Calculated properties

crystal; symmetry; system; theory; remark; surface energy [J/m²]
barium oxide (BaO); P63/mmc; (10-10)-oriented surface, film 7.8 angstroms in thickness; PBEsol; -; 0.45
Nb5Bi(100) surface; Cmmm; film 4.6 angstroms in thickness; r²SCAN+SOC; doubtful: it includes the strain energy of another functional's geometry; 1.71
MgY3Ir2RhZn2(010) surface; Amm2; film 12.3 angstroms in thickness; PET-MAD-S 1.6 (machine-learned potential); -; 1.55
MgSc3In2(110) surface; P4/mmm; film 10.0 angstroms in thickness; r²SCAN+rVV10; -; 1.28
ordered ScTe0.5S0.5(11-20) surface; P63/mmc; film 7.6 angstroms in thickness; PBEsol; -; 1.06
SrMgPd2Ga(100) surface; I-4m2; film 4.2 angstroms in thickness; LDA; doubtful: it includes the strain energy of another functional's geometry; 1.00
KMgSbCl6; P312; (11-20) surface, 13.4 Å film; PBEsol; -; 0.18
Cu2ZrS3; C2/m; (100) surface, 9.1 Å film; PBEsol; -; 0.39
Cu2ZnO3(100) surface; Pmmn; film 5.9 angstroms in thickness; WC; doubtful: it includes the strain energy of another functional's geometry; 1.21
Zr2ZnIn(110) surface; P4/mmm; film 8.6 angstroms in thickness; r²SCAN+D3(BJ); -; 1.74
Pt2Ni3Al5(110) surface; P4/mmm; film 8.3 angstroms in thickness; HSE06; doubtful: it includes the strain energy of another functional's geometry; 1.43
SrAu2AgZn2(11-20) surface; P-3m1; film 8.9 angstroms in thickness; r²SCAN+D4; -; 1.04
DyOF; R-3m; (0001) surface, 6.3 Å film; PET-OMat-S (machine-learned potential); -; 1.03
TaNbWSi6; Fmm2; (100) surface, 9.2 Å film; HSE03; doubtful: it includes the strain energy of another functional's geometry; 2.27
Sc2GeN; P63/mmc; (10-10) surface, 13.9 Å film; PET-OMat-S (machine-learned potential); doubtful: the cell's symmetry or starting geometry may have kept it from a lower structure; 1.47
Zr2S3(010) surface; C2/m; film 16.1 angstroms in thickness; r2SCAN; -; 0.75
Y2AuCuSi2(11-20) surface; P-6m2; film 8.3 angstroms in thickness; r2SCAN; -; 1.53
Zr4Ta2C5(110) surface; C2/m; film 9.3 angstroms in thickness; MS0; doubtful: it includes the strain energy of another functional's geometry; 2.67
RbLi2F3(100) surface; I4/mmm; film 3.8 angstroms in thickness; MS-B86bl; doubtful: it includes the strain energy of another functional's geometry; 0.25
PdAuNiSn2(11-20) surface; P3m1; film 8.7 angstroms in thickness; PBEsol; -; 1.00
Li2UN2(11-20) surface; P-3m1; film 5.2 angstroms in thickness; r²SCAN+SOC; doubtful: it includes the strain energy of another functional's geometry; 1.30
La2Mn2O3Se2(100) surface; I4/mmm; film 8.1 angstroms in thickness; WC; "not the ground state; doubtful: it includes the strain energy of another functional's geometry"; 1.00
NiPS; Pca21; (010) surface, 11.0 Å film; MACE-MPA-0 (machine-learned potential); -; 0.34
Cs2NaCrF6(110) surface; Fm-3m; film 6.1 angstroms in thickness; r²SCAN+rVV10; -; 0.54